Calculated properties

According to r²SCAN, CsCl3 [R-3m] (on the lattice of CsBr3) has a ⟨d_NN⟩ of 2.681 angstrom and a mean distance between the Cl site and its first-shell neighbors of 2.319 angstrom.